amorphous InGaZnO4, O atom (neighbours Ga at 1.85 Å (which has 4 O), Zn at 1.95 Å (5 O), Ga at 2.00 Å (5 O)), no defects, quench #6, broadening = 1 eV, energy calibrated to expt. ZnO peak; r²SCAN with half a core hole (remark: such values missed their lab check; a learned potential made the glass); onset of the O K-edge absorption (where the cross-section reaches 0.25 Mb): 531.95 eV; centroid of the O K-edge absorption (over 528 to 548 eV): 539.15 eV; peak energy of the O K-edge absorption (1st of 3 peaks): 534.9 eV; peak energy of the O K-edge absorption (2nd of 3 peaks): 539.0 eV; peak energy of the O K-edge absorption (3rd of 3 peaks): 542.9 eV